First-principles data

At the PBEsol on r2SCAN+rVV10 geometries level, the Pt(111)/wz-Al0.67Sc0.33N(0001)/Pt(111) heterostructure under short-circuit conditions (8 cation planes thick, ordered alloy with zigzag chains of the rarer cation, fcc Pt strained to fit the film, abrupt single-domain model, with 1/3 H added for each outermost cation at its top interface, polarized away from the top interface) (remark: not checked against measurements; includes any change in the interface's reconstruction) shows an energy change from the stoichiometric interface (relative to H2 at 0 K, uncorrected) of -0.58 eV per H added.